Simulation summary

Calculations on a Te substitutional on P complexed with a Ga-site vacancy (Te_{P}–V_{Ga}) in zinc-blende GaP (space group F-43m, No. 216) (charge -2, atom: P with 3 Ga at 2.31 to 2.32 Å, 2.2 Å from the defect) with HSE06 ΔSCF on r²SCAN geometries (remark: such values missed their lab check, which had only other elements; one k-point can split like atoms by about 0.3 eV) yield a P 2p XPS chemical shift relative to the defect-free host of -1.40 eV.